* Cd₃HgMn₂Te₆ (P3m1), in the Cd₃HgZn₂Te₆ lattice: HSE06 hybrid DFT (remark: without LO-TO splitting) highest Γ-point phonon frequency 208 1/cm
* NbInGa (Cmcm): DFT (PBEsol) (remark: without LO-TO splitting) highest Γ-point phonon frequency 231 1/cm
* Pb₄SnSe₂Te₃ (R3m), (0001) plane strained biaxially by -4.5%, remaining dimensions unchanged: GFN1-xTB (tight binding) (remark: without LO-TO splitting) highest Γ-point phonon frequency 223 1/cm
* TiNbVBi (I4/mmm), ε_biax = +1% in the (100) plane: DFT (PBEsol) (remark: without LO-TO splitting) highest Γ-point phonon frequency 246 1/cm
* Cs₃RbSe₂ (P4̄m2): r2SCAN meta-GGA (remark: without LO-TO splitting) highest Γ-point phonon frequency 106 1/cm
* GaInNAs (Pmn2₁): HSE06 hybrid DFT (remark: without LO-TO splitting) highest Γ-point phonon frequency 584 1/cm
* HfZrZnIn (P4mm): DFT (PBEsol) (remark: without LO-TO splitting) highest Γ-point phonon frequency 199 1/cm
* ZnP2 (P63/mmc): BEEF-vdW (remark: without LO-TO splitting) highest Γ-point phonon frequency 386 1/cm
* SrSbH (R3m): DFT (PBEsol) (remark: without LO-TO splitting) highest Γ-point phonon frequency 1636 1/cm
* Be₃Hg₂ZnS₆ (P3m1): SevenNet-l3i5+D3(BJ) (machine-learned potential) (remark: without LO-TO splitting) highest Γ-point phonon frequency 637 1/cm
* SrMn2H6 (P6/mmm): DFT (PBEsol) (remark: without LO-TO splitting) highest Γ-point phonon frequency 1333 1/cm
* Sr₂SnO₄ (P2₁/m), in the Sr₂GeO₄ lattice: r2SCAN meta-GGA (remark: without LO-TO splitting) highest Γ-point phonon frequency 779 1/cm